According to r2SCAN, SrAg$_2$SnSi in I4mm has a Si 3p orbital occupancy per atom of 3.5 and a normalized first moment of the occupied Si 3p projected density of states about E$_F$ of -2.68 eV.

At the r2SCAN level, ScZr$_5$Ga$_3$ in P6$_3$/mcm shows a Sc 3d orbital occupancy per atom of 1.8, a normalized first moment of the occupied Sc 3d projected density of states about E$_F$ of -1.29 eV, a Zr 4d orbital occupancy per atom of 3.1, a normalized first moment of the occupied Zr 4d projected density of states about E$_F$ of -1.44 eV, a Ga 4s orbital occupancy per atom of 1.2 and a normalized first moment of the occupied Ga 4s projected density of states about E$_F$ of -6.55 eV.

At the r2SCAN level, MgHfNi$_2$ in Fm-3m shows a Hf 5d orbital occupancy per atom of 3.4, a normalized first moment of the occupied Hf 5d projected density of states about E$_F$ of -2.58 eV, a Ni 3d orbital occupancy per atom of 8.9 and a normalized first moment of the occupied Ni 3d projected density of states about E$_F$ of -2.11 eV.

According to r²SCAN+rVV10, Cs$_4$Y$_3$NpTe$_8$ in R-3m has a Cs 5p orbital occupancy per atom of 6.0, a Cs 5p-band center vs. VBM (occupied states) of -9.24 eV, an Y 4d orbital occupancy per atom of 1.8, a Np 6d orbital occupancy per atom of 2.0, a Np 5f orbital occupancy per atom of 4.2 and a Np 5f-band center vs. VBM (occupied states) of -0.56 eV.

According to r²SCAN+rVV10, LiSn$_3$Cl$_7$ in C222$_1$ has a Sn 5s orbital occupancy per atom of 1.9, a Sn 5s-band center vs. VBM (occupied states) of -4.46 eV, a Sn 5p orbital occupancy per atom of 1.3, a Cl 3p orbital occupancy per atom of 5.5 and a Cl 3p-band center vs. VBM (occupied states) of -2.49 eV.

At the r2SCAN level, La$_2$RhPtZn$_4$ in Amm2 shows a Pt 5d orbital occupancy per atom of 9.1, a normalized first moment of the occupied Pt 5d projected density of states about E$_F$ of -3.64 eV, a Zn 3d orbital occupancy per atom of 10 and a normalized first moment of the occupied Zn 3d projected density of states about E$_F$ of -7.24 eV.

According to r2SCAN, La$_4$Pd$_2$Cu$_5$ in P2/m has a Cu 3d orbital occupancy per atom of 9.7 and a normalized first moment of the occupied Cu 3d projected density of states about E$_F$ of -3.16 eV.

At the r²SCAN+rVV10 level, C9H13N5O5 in P21 shows a C 2p orbital occupancy per atom of 2.4, a C 2p-band center vs. VBM (occupied states) of -5.78 eV, a H 1s orbital occupancy per atom of 0.6, a H 1s-band center vs. VBM (occupied states) of -5.97 eV, an O 2p orbital occupancy per atom of 4.6 and an O 2p-band center vs. VBM (occupied states) of -3.95 eV.

At the r2SCAN level, RbAl(SO$_4$)$_2$ in P-3m1 shows a Rb 4p orbital occupancy per atom of 6.0, a Rb 4p-band center vs. VBM (occupied states) of -7.95 eV, an Al 3p orbital occupancy per atom of 0.8, an Al 3p-band center vs. VBM (occupied states) of -7.46 eV, a S 3p orbital occupancy per atom of 1.2 and a S 3p-band center vs. VBM (occupied states) of -6.47 eV.

According to r2SCAN, CmWN$_3$ in Ama2 has a N 2p orbital occupancy per atom of 4.0 and a N 2p-band center vs. VBM (occupied states) of -2.72 eV.

According to r²SCAN+rVV10, InBi$_5$ in Cmmm has an In 5s orbital occupancy per atom of 1.7, a normalized first moment of the occupied In 5s projected density of states about E$_F$ of -4.36 eV, an In 5p orbital occupancy per atom of 1.5, a Bi 6s orbital occupancy per atom of 1.9, a normalized first moment of the occupied Bi 6s projected density of states about E$_F$ of -10.84 eV and a Bi 6p orbital occupancy per atom of 3.0.

According to r2SCAN, YPt7Bi2P2 in I4/mmm has an Y 4d orbital occupancy per atom of 2.2, a normalized first moment of the occupied Y 4d projected density of states about E$_F$ of -3.74 eV, a Pt 5d orbital occupancy per atom of 8.9, a normalized first moment of the occupied Pt 5d projected density of states about E$_F$ of -3.67 eV, a Bi 6s orbital occupancy per atom of 1.9 and a normalized first moment of the occupied Bi 6s projected density of states about E$_F$ of -10.94 eV.

At the r2SCAN level, Zr$_2$Ni$_2$Sn in Cmmm shows a Sn 5p orbital occupancy per atom of 3.0 and a normalized first moment of the occupied Sn 5p projected density of states about E$_F$ of -3.06 eV.

At the r2SCAN level, La2RhPt9 in Cmmm shows a Pt 5d orbital occupancy per atom of 8.9 and a normalized first moment of the occupied Pt 5d projected density of states about E$_F$ of -3.38 eV.

At the r2SCAN level, Y2NiRhAl4 in Amm2 shows an Y 4d orbital occupancy per atom of 2.1, a normalized first moment of the occupied Y 4d projected density of states about E$_F$ of -2.28 eV, a Ni 3d orbital occupancy per atom of 8.9, a normalized first moment of the occupied Ni 3d projected density of states about E$_F$ of -2.09 eV, a Rh 4d orbital occupancy per atom of 8.5 and a normalized first moment of the occupied Rh 4d projected density of states about E$_F$ of -2.93 eV.

At the r²SCAN+rVV10 level, SrEuAu$_2$Sb$_2$ in P-3m1 shows a Eu 5d orbital occupancy per atom of 1.6, a Eu 4f orbital occupancy per atom of 6.9, a normalized first moment of the occupied Eu 4f projected density of states about E$_F$ of -0.40 eV, an Au 5d orbital occupancy per atom of 9.7, a normalized first moment of the occupied Au 5d projected density of states about E$_F$ of -5.34 eV and a Sb 5s orbital occupancy per atom of 1.6.

At the r2SCAN level, ZnGa$_2$Al$_9$ in P4/mmm shows a Zn 3d orbital occupancy per atom of 9.9, a normalized first moment of the occupied Zn 3d projected density of states about E$_F$ of -7.98 eV, a Ga 4s orbital occupancy per atom of 1.1, a normalized first moment of the occupied Ga 4s projected density of states about E$_F$ of -5.96 eV, a Ga 4p orbital occupancy per atom of 2.2 and a normalized first moment of the occupied Ga 4p projected density of states about E$_F$ of -4.42 eV.

According to r2SCAN, Sc$_2$IrGe$_2$ in P4/mbm has a Sc 3d orbital occupancy per atom of 1.9, a normalized first moment of the occupied Sc 3d projected density of states about E$_F$ of -2.15 eV, an Ir 5d orbital occupancy per atom of 8.1, a normalized first moment of the occupied Ir 5d projected density of states about E$_F$ of -2.93 eV, a Ge 4s orbital occupancy per atom of 1.3 and a normalized first moment of the occupied Ge 4s projected density of states about E$_F$ of -9.54 eV.

According to r2SCAN, Rb2LiGa3F12 in R-3m has a F 2p orbital occupancy per atom of 5.7 and a F 2p-band center vs. VBM (occupied states) of -1.56 eV.

According to r2SCAN, La$_2$Ni$_3$GaGe$_4$ in P-4m2 has a Ge 4p orbital occupancy per atom of 2.9 and a normalized first moment of the occupied Ge 4p projected density of states about E$_F$ of -3.32 eV.

At the r2SCAN level, Zr$_6$SiTe$_2$ in P-62m shows a Te 5p orbital occupancy per atom of 4.2 and a normalized first moment of the occupied Te 5p projected density of states about E$_F$ of -5.32 eV.

According to r²SCAN+rVV10, Ag2HgSnTeS3 in Cm has a Sn 5p orbital occupancy per atom of 2.0, a Te 5s orbital occupancy per atom of 1.8, a Te 5s-band center vs. VBM (occupied states) of -11.29 eV, a Te 5p orbital occupancy per atom of 4.6, a Te 5p-band center vs. VBM (occupied states) of -2.57 eV and a S 3p orbital occupancy per atom of 4.8.

At the r²SCAN+U+rVV10 level, KNiIrBr$_6$ in P312 shows a K 3p orbital occupancy per atom of 6.0, a K 3p-band center vs. VBM (occupied states) of -13.07 eV, a Ni 3d orbital occupancy per atom of 8.3, a Ni 3d-band center vs. VBM (occupied states) of -4.01 eV, an Ir 5d orbital occupancy per atom of 7.6 and an Ir 5d-band center vs. VBM (occupied states) of -2.08 eV.

According to r2SCAN, Ta2MnCo3 in R-3m has a Ta 5d orbital occupancy per atom of 4.1, a normalized first moment of the occupied Ta 5d projected density of states about E$_F$ of -2.76 eV, a Mn 3d orbital occupancy per atom of 5.8, a normalized first moment of the occupied Mn 3d projected density of states about E$_F$ of -2.63 eV, a Co 3d orbital occupancy per atom of 7.8 and a normalized first moment of the occupied Co 3d projected density of states about E$_F$ of -2.34 eV.